First-principles data

Q: What does DFT (PBE) give for cubic Mg2 Mn6 Pt4 Si1 (Fd-3m)?
A: The net magnetic moment μ is 0.0 Bohr magnetons per atom.

Task: estimate the DFT (PBE) result for rhombohedral Br3 Cl3 K2 Re1 (R3m) (+4.5% shear strain between [0001] and [1-100]).
Answer: net magnetic moment μ 0.3 Bohr magnetons per atom

Q: What does DFT-LDA give for tetragonal Al2 Lu1 O6 Ti1 (P4/mmm) (at 6 GPa)?
A: The net magnetic moment μ is 0.1 Bohr magnetons per atom.

Task: estimate the DFT (PBEsol) result for orthorhombic Co3 Fe5 Ni1 Pt1 (Amm2) (-2% biaxial strain in the (001) plane).
Answer: net magnetic moment μ 1.8 Bohr magnetons per atom

Q: What does PBE+U give for Ba3MgCrO6 (C2/c)?
A: The net magnetic moment μ is 0.2 Bohr magnetons per atom.

Q: What does DFT-LDA give for a free-standing 2D crystal of Ce1 Te3 (+2% biaxial strain in its plane)?
A: The net magnetic moment μ is 0.2 Bohr magnetons per atom.

Task: estimate the DFT (PBE) result for rhombohedral Cu2 O6 Sn1 Ti1 (R3).
Answer: net magnetic moment μ 0.2 Bohr magnetons per atom

In experiments on Fe0.5Ni0.5 (alloy, Fm-3m), the saturation moment per atom is 1.56 μB (single crystal, 300 K, disordered, volume magnetization).
Task: estimate the DFT (PBE) result for NiFe (Pm-3m).
Answer: net magnetic moment μ 1.8 Bohr magnetons per atom